Computed values

With r2SCAN, we obtain for BeZn3S2TeSe [Amm2] an energy of formation of -0.82 eV/atom.
With PBEsol, we obtain for Sn5ZnS3Se3 [R3, no. 146] an energy of formation of -0.29 eV/atom.
Calculations on AsBi3P2 [Cm, no. 8] with r²SCAN+D3(BJ) yield an energy of formation of 0.10 eV/atom.
Calculations on Ca2Zr2PbGeO10 [P1, no. 1] with SevenNet-l3i5 (machine-learned potential) yield an energy of formation of -2.49 eV/atom.
With MACE-MPA-0+D3(BJ) (machine-learned potential), we obtain for Cs3Au2Cl [Immm, no. 71] an energy of formation of -0.84 eV/atom.
Calculations on Ti2GaN [R3m, no. 160] with rSCAN yield an energy of formation of -1.34 eV/atom.
With HSE06, we obtain for Hf4ZnGeC2 [P-6m2] (remark: doubtful: it includes the strain energy of another functional's geometry) an energy of formation of -0.76 eV/atom.
With SCAN, we obtain for β-molybdenum digermanide an energy of formation of -0.21 eV/atom.